Simulation summary

ordered ZnS0.75Se0.25 [Pm, #6]; DFT (PBE); calculated minimum vertical band gap 1.927 eV
Ge4SSeTe2 [Pm], -0.8% biaxial strain in the (001) plane; r²SCAN+rVV10; calculated minimum vertical band gap 0.763 eV
Pb3Cd3S2Se4 [P4mm, #99], (110) in-plane biaxial strain of +1.6%; DFT (r2SCAN) (remark: doubtful: the gap is so narrow that the bands may be crossed or inverted); calculated minimum vertical band gap 1.211 eV
YSc2In2N5 [R3m, #160]; DFT (LDA); calculated minimum vertical band gap 0.992 eV
MgS2 [R-3m, #166]; DFT (r2SCAN); calculated minimum vertical band gap 1.489 eV
HgTe (mercuric telluride) [P3221, #154], at 2 GPa; PBE0@PBE; calculated minimum vertical band gap 1.644 eV [measured: HgTe (zincblende, F-43m) at ambient pressure: band gap = 0.0 eV (298 K, zero-gap, direct)]
Li2TaPO6 [R3, #146]; GW (G0W0 from PBE); calculated minimum vertical band gap 5.906 eV
ZrHfO4 [Cmmm]; GW (G0W0 from PBE); calculated minimum vertical band gap 5.275 eV
LaScF6 [P2/m, #10]; PBE0; calculated minimum vertical band gap 8.030 eV
HfZr3S8 [P-42m]; DFT (PBE); calculated minimum vertical band gap 0.943 eV
ordered Mg0.375Zn0.625S0.875Se0.125 [P3m1, #156]; HSE06@PBE; calculated minimum vertical band gap 2.834 eV
Na3AsS4 (sodium thioarsenate) [P-421c, #114]; HSE06@PBE; calculated minimum vertical band gap 2.536 eV
ordered Mg0.5Zn0.5Se0.25Te0.75 [Fmm2, #42], -1% [100] uniaxial strain; GLLB-SC; calculated minimum vertical band gap 2.608 eV
ordered W0.25Mo0.75O3 [Pm, #6], +2.4% [100] uniaxial strain; r²SCAN+rVV10; calculated minimum vertical band gap 2.977 eV
2H-CuInO2 [P63/mmc], -1% biaxial strain in the (0001) plane; HSEsol; calculated minimum vertical band gap 2.631 eV
RbLaS2 [R-3m, #166], +0.8% [0001] uniaxial strain; PBE+D3(BJ); calculated minimum vertical band gap 2.671 eV
CaPbHf2O6 [P4/mmm]; GLLB-SC; calculated minimum vertical band gap 5.899 eV
InGaAlN3 [Cm, #8], (001) in-plane biaxial strain of -1.5%; DFT (PBEsol); calculated minimum vertical band gap 1.184 eV
CdAs2 (cadmium diarsenide) [I4122, #98], ε_biax = +3% in the (001) plane, all other strains zero; PBE+D3 (remark: doubtful: the gap is so narrow that the bands may be crossed or inverted); calculated minimum vertical band gap 0.759 eV
Al3Sb2P [Cmc21, #36]; DFT (PBEsol); calculated minimum vertical band gap 1.321 eV
Cs2HgF4 [I4/mmm, #139], at 2 GPa; DFT (PBEsol); calculated minimum vertical band gap 3.412 eV
ordered Mg0.75Zn0.25Te0.875Se0.125 [Imm2, #44], (001) in-plane biaxial strain of -2.25%; HSE06@PBE; calculated minimum vertical band gap 1.035 eV
ordered Mg0.25Cd0.5Zn0.25O [P3m1, #156], (11-20) in-plane biaxial strain of -1.5%; HSE06@PBE; calculated minimum vertical band gap 1.768 eV
ordered AlP0.25As0.5Sb0.25 [R3m, #160], +1% [0001] uniaxial strain; B3LYP; calculated minimum vertical band gap 1.924 eV